{"compound": "orthorhombic Ba₂PtH₆", "space_group": "Cmce", "method": "r2SCAN shifted to the HSE06 gap", "index of refraction along a at a wavelength of 589 nm": 2.23, "b-axis refractive index at 589 nm": 2.76, "n_c(589 nm)": 2.76}
{"compound": "orthorhombic Ba₃Mg₃Zn₂", "space_group": "Cmcm", "method": "r2SCAN", "principal EFG component V_zz at the Zn site [×10²¹ V/m²]": -1.69, "modulus of the zinc nuclear quadrupole coupling e²Qq/h [MHz]": 4.99, "highest-frequency Zn NQR line [MHz]": 1.47}
{"compound": "Sr2Ir3PtGa4", "space_group": "P-4m2", "method": "r2SCAN", "orbital-resolved DOS at E_F for Sr 4d (eV⁻¹ per Sr atom)": 0.26, "orbital-resolved DOS at E_F for Ir 5d (eV⁻¹ per Ir atom)": 0.40, "orbital-resolved DOS at E_F for Pt 5d (eV⁻¹ per Pt atom)": 0.13, "orbital-resolved DOS at E_F for Ga 4s (eV⁻¹ per Ga atom)": 0.063, "orbital-resolved DOS at E_F for Ga 4p (eV⁻¹ per Ga atom)": 0.30}
{"compound": "tetragonal YScSn", "space_group": "P4/nmm", "method": "r2SCAN", "orbital-resolved DOS at E_F for Y 4d (eV⁻¹ per Y atom)": 0.95, "orbital-resolved DOS at E_F for Sc 3d (eV⁻¹ per Sc atom)": 0.77, "orbital-resolved DOS at E_F for Sn 5s (eV⁻¹ per Sn atom)": 0.003, "orbital-resolved DOS at E_F for Sn 5p (eV⁻¹ per Sn atom)": 0.13}
{"compound": "orthorhombic ScCoIn₂", "space_group": "Cmcm", "method": "r2SCAN", "cell volume per atom [Å³/atom]": 19}
{"compound": "rhombohedral YBi₂FeO₆", "space_group": "R3", "method": "r2SCAN+U", "cell volume per atom [Å³/atom]": 14}
{"compound": "orthorhombic NbRhIrPt", "space_group": "Pmmm", "method": "r2SCAN", "computed electronic band gap [eV]": 0.0}
{"compound": "C10H6N8", "space_group": "P21/c", "method": "r2SCAN+rVV10", "conduction-band effective mass at 10° from the a axis [m₀]": 2.5, "electron effective mass in a direction tilted 10 degrees from the perpendicular to the ab plane [m₀]": 4.0, "conduction-band effective mass along b [m₀]": 5.9}